{"formula": "Ir", "sg": "Fm-3m", "case": "free-standing 1.09 nm thick (110) film, 8 atomic layers, with 9.5 O atoms/nm² adsorbed in an ordered layer on the top face, 300 K, current along [001]", "xc": "RPBE on rescaled r2SCAN geometries", "remark": "not checked against measurements; for the clean film: a lower magnetic state may have been missed; for the clean film: functionals differ widely on its moments", "ratio to the clean film's ballistic conductance (along the same crystal direction)": 0.753}